DFT results

PBEsol run on tetragonal (P42/nmc) ZrO2 with Ge on 6.25% of the cation sites and uncompensated vacancies on 3.12% of the O sites, stress-free, one quasi-random Zr30Ge2O62 cell (remark: not checked against measurements) finished: shortest edge of the pseudocubic cell = 5.071 Å, middle edge of the pseudocubic cell = 5.073 Å, longest edge of the pseudocubic cell = 5.169 Å
PBEsol run on monoclinic HfO2, space group P21/c, with Zr substituted on 75% of the cation sublattice, zero pressure, one Zr24Hf8O64 SQS finished: shortest edge of the pseudocubic cell = 5.120 Å, middle edge of the pseudocubic cell = 5.202 Å, longest edge of the pseudocubic cell = 5.289 Å
LDA run on tetragonal (P42/nmc) ZrO2 with Ba on 6.25% of the cation sites and compensating vacancies on 3.12% of the O sites, clamped to the polar phase's (111) plane at -2% biaxial strain, in its own lowest orientation, one quasi-random Zr30Ba2O62 cell (remark: not checked against measurements; the tetragonal cell is distorted, and is tetragonal only on average) finished: shortest edge of the pseudocubic cell = 5.047 Å, middle edge of the pseudocubic cell = 5.087 Å, longest edge of the pseudocubic cell = 5.105 Å
LDA run on La/H co-substituted tetragonal ZrO2 of space group P42/nmc, with La on 6.25% of cation sites and H on 3.12% of anion sites, zero pressure, one Zr30La2O62H2 SQS (remark: not checked against measurements) finished: shortest edge of the pseudocubic cell = 5.059 Å, middle edge of the pseudocubic cell = 5.078 Å, longest edge of the pseudocubic cell = 5.131 Å
r2SCAN+rVV10 run on tetragonal HfO2 (P42/nmc) whose O sites are 6.25% vacant, uncompensated, fully relaxed Hf32O60 supercell (remark: not checked against measurements; the tetragonal cell is distorted, and is tetragonal only on average) finished: shortest edge of the pseudocubic cell = 5.044 Å, middle edge of the pseudocubic cell = 5.045 Å, longest edge of the pseudocubic cell = 5.156 Å
r2SCAN+rVV10 run on monoclinic HfO2, space group P21/c, doped with praseodymium (12.5% of cation sites) and containing 3.12% compensating oxygen vacancies, zero pressure, one Hf28Pr4O62 SQS (remark: not checked against measurements) finished: shortest edge of the pseudocubic cell = 5.165 Å, middle edge of the pseudocubic cell = 5.227 Å, longest edge of the pseudocubic cell = 5.316 Å
r2SCAN run on antipolar orthorhombic (Pbca) ZrO2 with Ce on 6.25% of the cation sites, with the dopants filling adjacent cation planes in turn, normal to the polar phase's c axis, fully relaxed Zr30Ce2O64 supercell finished: shortest edge of the pseudocubic cell = 5.076 Å, middle edge of the pseudocubic cell = 5.122 Å, longest edge of the pseudocubic cell = 5.287 Å
r2SCAN+rVV10 run on tetragonal (P42/nmc) Hf0.5Zr0.5O2 with Si on 3.12% of the cation sites, stress-free, one quasi-random Zr16Hf15SiO64 cell (remark: not checked against measurements) finished: shortest edge of the pseudocubic cell = 5.056 Å, middle edge of the pseudocubic cell = 5.058 Å, longest edge of the pseudocubic cell = 5.185 Å
r2SCAN+rVV10 run on antipolar orthorhombic Pbca HfO2 with a cerium cation fraction of 6.25%, in-plane lattice fixed to the polar phase's (111) plane at -2% biaxial strain, most stable orientation of this phase, one Hf30Ce2O64 special quasirandom structure (remark: not checked against measurements) finished: shortest edge of the pseudocubic cell = 4.994 Å, middle edge of the pseudocubic cell = 5.037 Å, longest edge of the pseudocubic cell = 5.200 Å
LDA run on B-doped antipolar orthorhombic Pbca ZrO2 with 6.25% B on the cation sites and 1.56% charge-compensating O vacancies on the O sites, zero pressure, one Zr30B2O63 SQS (remark: not checked against measurements) finished: shortest edge of the pseudocubic cell = 5.013 Å, middle edge of the pseudocubic cell = 5.021 Å, longest edge of the pseudocubic cell = 5.191 Å
PBEsol run on non-polar orthorhombic (Pbcn) HfO2 with Sn on 6.25% of the cation sites and uncompensated vacancies on 3.12% of the O sites, stress-free, one quasi-random Hf30Sn2O62 cell (remark: not checked against measurements) finished: shortest edge of the pseudocubic cell = 4.910 Å, middle edge of the pseudocubic cell = 5.197 Å, longest edge of the pseudocubic cell = 5.697 Å
HSE06 run on m-phase HfO2 (P21/c) containing scandium at 12.5% and tantalum at 12.5% of all cations, zero pressure, one Hf24Sc4Ta4O64 SQS (remark: not checked against measurements) finished: shortest edge of the pseudocubic cell = 5.101 Å, middle edge of the pseudocubic cell = 5.150 Å, longest edge of the pseudocubic cell = 5.280 Å